Computed values

| Compound | Symmetry | Theory | Result |
|---|---|---|---|
| BaAg2SiTeSe3 | P1 | r2SCAN+rVV10 | number of 4d electrons per silver atom in filled states 9.9; mean energy of the filled silver 4d states measured from the valence band edge -4.53 eV; number of 5p electrons per barium atom in filled states 6.0; mean energy of the filled barium 5p states measured from the valence band edge -13.98 eV; number of 3p electrons per silicon atom in filled states 2.3; number of 5s electrons per tellurium atom in filled states 1.8 |
| LiMn2SnO6 | P1 | r2SCAN+U | number of 3d electrons per manganese atom in filled states 4.8; mean energy of the filled manganese 3d states measured from the valence band edge -4.47 eV; number of 5s electrons per tin atom in filled states 0.6; mean energy of the filled tin 5s states measured from the valence band edge -7.32 eV; number of 5p electrons per tin atom in filled states 0.8; mean energy of the filled tin 5p states measured from the valence band edge -5.05 eV |
| Zr2AgZn2 | P4/mbm | r²SCAN | number of 4d electrons per zirconium atom in filled states 3.4; centroid of the occupied Zr 4d PDOS (EF = 0) -1.47 eV; number of 4d electrons per silver atom in filled states 9.7; centroid of the occupied Ag 4d PDOS (EF = 0) -4.96 eV; number of 3d electrons per zinc atom in filled states 9.9; centroid of the occupied Zn 3d PDOS (EF = 0) -7.22 eV |
| Rb3Dy3TeS8 | R-3m | r2SCAN+rVV10 | number of 4p electrons per rubidium atom in filled states 6.0; mean energy of the filled rubidium 4p states measured from the valence band edge -10.41 eV; number of 5d electrons per dysprosium atom in filled states 1.8; number of 5s electrons per tellurium atom in filled states 2.0; mean energy of the filled tellurium 5s states measured from the valence band edge -10.84 eV; number of 5p electrons per tellurium atom in filled states 2.9 |
| Cs3Bi2P3S12 | P21/c | r2SCAN+rVV10 | number of 5p electrons per cesium atom in filled states 6.0; mean energy of the filled cesium 5p states measured from the valence band edge -7.55 eV; number of 6s electrons per bismuth atom in filled states 2.0; mean energy of the filled bismuth 6s states measured from the valence band edge -9.88 eV; number of 6p electrons per bismuth atom in filled states 2.1; number of 3p electrons per phosphorus atom in filled states 2.8 |
| Sc4Ti2N3S3 | C2/c | r²SCAN | number of 3p electrons per sulfur atom in filled states 4.7; centroid of the occupied S 3p PDOS (EF = 0) -4.72 eV |
| VRhPdCu | P4mm | r²SCAN | number of 3d electrons per vanadium atom in filled states 3.7; centroid of the occupied V 3d PDOS (EF = 0) -2.52 eV; number of 4d electrons per rhodium atom in filled states 8.3; centroid of the occupied Rh 4d PDOS (EF = 0) -3.26 eV; number of 4d electrons per palladium atom in filled states 9.3; centroid of the occupied Pd 4d PDOS (EF = 0) -3.57 eV |
| CaMgAg6 | Pmm2 | r²SCAN | number of 4d electrons per silver atom in filled states 9.9; centroid of the occupied Ag 4d PDOS (EF = 0) -5.01 eV |
| ordered Sr0.375Ca0.625Te | R-3m | r2SCAN+rVV10 | number of 5s electrons per tellurium atom in filled states 1.8; mean energy of the filled tellurium 5s states measured from the valence band edge -9.95 eV; number of 5p electrons per tellurium atom in filled states 5.4; mean energy of the filled tellurium 5p states measured from the valence band edge -1.52 eV |
| Ti2TaSn | Cmcm | r²SCAN | number of 3d electrons per titanium atom in filled states 2.9; centroid of the occupied Ti 3d PDOS (EF = 0) -1.40 eV; number of 5d electrons per tantalum atom in filled states 4.2; centroid of the occupied Ta 5d PDOS (EF = 0) -1.50 eV; number of 5s electrons per tin atom in filled states 1.3; centroid of the occupied Sn 5s PDOS (EF = 0) -8.31 eV |
| Na10EuSn12 | I-43m | r²SCAN | number of 5p electrons per tin atom in filled states 2.9; mean energy of the filled tin 5p states measured from the valence band edge -1.89 eV |
| Ba2Pt2Au | C2/c | r²SCAN | number of 5p electrons per barium atom in filled states 6.0; centroid of the occupied Ba 5p PDOS (EF = 0) -13.90 eV; number of 5d electrons per platinum atom in filled states 9.4; centroid of the occupied Pt 5d PDOS (EF = 0) -2.78 eV; number of 5d electrons per gold atom in filled states 9.8; centroid of the occupied Au 5d PDOS (EF = 0) -4.57 eV |
| OsC4O4Cl2 | C2/c | r2SCAN+rVV10 | number of 3p electrons per chlorine atom in filled states 5.5; mean energy of the filled chlorine 3p states measured from the valence band edge -1.07 eV |
| NiRhSn4 | I4/mcm | r²SCAN | number of 5p electrons per tin atom in filled states 2.6; centroid of the occupied Sn 5p PDOS (EF = 0) -3.96 eV |
| ScTi2N3 | Immm | r²SCAN | number of 3d electrons per scandium atom in filled states 1.6; centroid of the occupied Sc 3d PDOS (EF = 0) -4.42 eV; number of 3d electrons per titanium atom in filled states 2.4; centroid of the occupied Ti 3d PDOS (EF = 0) -3.95 eV; number of 2p electrons per nitrogen atom in filled states 4.2; centroid of the occupied N 2p PDOS (EF = 0) -4.99 eV |
| Sc3Zn4Ga4 | Immm | r²SCAN | number of 3d electrons per scandium atom in filled states 2.0; centroid of the occupied Sc 3d PDOS (EF = 0) -1.82 eV; number of 3d electrons per zinc atom in filled states 9.9; centroid of the occupied Zn 3d PDOS (EF = 0) -7.86 eV; number of 4s electrons per gallium atom in filled states 1.3; centroid of the occupied Ga 4s PDOS (EF = 0) -7.11 eV |
| PdPtGa4 | P4/mmm | r²SCAN | number of 4d electrons per palladium atom in filled states 9.2; centroid of the occupied Pd 4d PDOS (EF = 0) -3.96 eV; number of 5d electrons per platinum atom in filled states 8.9; centroid of the occupied Pt 5d PDOS (EF = 0) -4.05 eV; number of 4s electrons per gallium atom in filled states 1.1; centroid of the occupied Ga 4s PDOS (EF = 0) -6.71 eV |
| CeEuNi2Sn4 | Amm2 | r²SCAN | number of 5p electrons per tin atom in filled states 2.8; centroid of the occupied Sn 5p PDOS (EF = 0) -2.90 eV |
| VNi2Cu | P4/mmm | r²SCAN | number of 3d electrons per vanadium atom in filled states 4.0; centroid of the occupied V 3d PDOS (EF = 0) -2.06 eV; number of 3d electrons per nickel atom in filled states 8.8; centroid of the occupied Ni 3d PDOS (EF = 0) -2.03 eV; number of 3d electrons per copper atom in filled states 9.8; centroid of the occupied Cu 3d PDOS (EF = 0) -2.83 eV |
| Hf2Cu2Be15 | R-3m | r²SCAN | number of 5d electrons per hafnium atom in filled states 2.9; centroid of the occupied Hf 5d PDOS (EF = 0) -2.17 eV; number of 3d electrons per copper atom in filled states 9.6; centroid of the occupied Cu 3d PDOS (EF = 0) -3.93 eV |
| NbMn2Al5 | I4/mmm | r²SCAN | number of 4d electrons per niobium atom in filled states 4.8; centroid of the occupied Nb 4d PDOS (EF = 0) -2.66 eV; number of 3d electrons per manganese atom in filled states 5.9; centroid of the occupied Mn 3d PDOS (EF = 0) -2.39 eV; number of 3p electrons per aluminum atom in filled states 2.2; centroid of the occupied Al 3p PDOS (EF = 0) -4.15 eV |
| LiBaGaF6 | P312 | r²SCAN | number of 5p electrons per barium atom in filled states 5.9; mean energy of the filled barium 5p states measured from the valence band edge -8.15 eV; number of 4s electrons per gallium atom in filled states 0.4; mean energy of the filled gallium 4s states measured from the valence band edge -4.29 eV; number of 4p electrons per gallium atom in filled states 0.6; mean energy of the filled gallium 4p states measured from the valence band edge -2.52 eV |
| Ba2CrNpO6 | Fm-3m | r2SCAN+U | number of 5f electrons per neptunium atom in filled states 3.6; mean energy of the filled neptunium 5f states measured from the valence band edge -2.06 eV; number of 2p electrons per oxygen atom in filled states 4.9; mean energy of the filled oxygen 2p states measured from the valence band edge -3.25 eV |
| Mn2VO4(OH) | Pnma | r2SCAN+U | number of 3d electrons per manganese atom in filled states 5.1; mean energy of the filled manganese 3d states measured from the valence band edge -2.87 eV; number of 3d electrons per vanadium atom in filled states 2.9; mean energy of the filled vanadium 3d states measured from the valence band edge -4.81 eV; number of 2p electrons per oxygen atom in filled states 5.0; mean energy of the filled oxygen 2p states measured from the valence band edge -4.19 eV |
| RbHS3 | P21 | r2SCAN+rVV10 | number of 4p electrons per rubidium atom in filled states 6.0; mean energy of the filled rubidium 4p states measured from the valence band edge -10.80 eV; number of 1s electrons per hydrogen atom in filled states 0.7; mean energy of the filled hydrogen 1s states measured from the valence band edge -6.36 eV; number of 3p electrons per sulfur atom in filled states 4.4; mean energy of the filled sulfur 3p states measured from the valence band edge -3.41 eV |
| MgWPd6 | P4/mmm | r²SCAN | number of 5d electrons per tungsten atom in filled states 4.7; centroid of the occupied W 5d PDOS (EF = 0) -3.68 eV; number of 4d electrons per palladium atom in filled states 9.3; centroid of the occupied Pd 4d PDOS (EF = 0) -3.38 eV |
| YRuIn | P21/m | r²SCAN | number of 5p electrons per indium atom in filled states 2.0; centroid of the occupied In 5p PDOS (EF = 0) -2.80 eV |
| Ba2PtZn3Ga4 | P-4m2 | r²SCAN | number of 5p electrons per barium atom in filled states 6.0; centroid of the occupied Ba 5p PDOS (EF = 0) -13.40 eV; number of 5d electrons per platinum atom in filled states 9.1; centroid of the occupied Pt 5d PDOS (EF = 0) -3.26 eV; number of 3d electrons per zinc atom in filled states 10; centroid of the occupied Zn 3d PDOS (EF = 0) -7.39 eV |
| CsZn2InCl6 | C2/c | r2SCAN+rVV10 | number of 5p electrons per cesium atom in filled states 6.0; mean energy of the filled cesium 5p states measured from the valence band edge -7.71 eV; number of 3d electrons per zinc atom in filled states 10; mean energy of the filled zinc 3d states measured from the valence band edge -6.53 eV; number of 5s electrons per indium atom in filled states 1.9; mean energy of the filled indium 5s states measured from the valence band edge -2.05 eV |
| C4H6O3S2 | P21/c | r2SCAN+rVV10 | number of 3p electrons per sulfur atom in filled states 4.0; mean energy of the filled sulfur 3p states measured from the valence band edge -2.05 eV |
| ZrNi4Al | F-43m | r²SCAN | number of 4d electrons per zirconium atom in filled states 3.2; centroid of the occupied Zr 4d PDOS (EF = 0) -3.10 eV; number of 3d electrons per nickel atom in filled states 8.8; centroid of the occupied Ni 3d PDOS (EF = 0) -2.28 eV; number of 3p electrons per aluminum atom in filled states 2.5; centroid of the occupied Al 3p PDOS (EF = 0) -3.88 eV |
| Zr2(PO4)3 | Pbcn | r²SCAN | number of 4d electrons per zirconium atom in filled states 1.7; centroid of the occupied Zr 4d PDOS (EF = 0) -3.90 eV; number of 3p electrons per phosphorus atom in filled states 1.0; centroid of the occupied P 3p PDOS (EF = 0) -4.96 eV; number of 2p electrons per oxygen atom in filled states 4.9; centroid of the occupied O 2p PDOS (EF = 0) -2.68 eV |